Calculated properties

| Formula | Space group | Case | Method | Br s contribution to the DOS at the Fermi level of the freestanding layer [%] | Br p contribution to the monolayer DOS at the Fermi level [%] | O s contribution to the DOS at the Fermi level of the freestanding layer [%] | O p contribution to the monolayer DOS at the Fermi level [%] | Sb s contribution to the DOS at the Fermi level of the freestanding layer [%] | Sb p contribution to the monolayer DOS at the Fermi level [%] |
|---|---|---|---|---|---|---|---|---|---|
| ZnSbO₂Br | P4mm, #99 | orbitals: Br O Sb Zn | r2SCAN+D4 | 0.0 | 83 | 2 | 1 | 2 | 10 |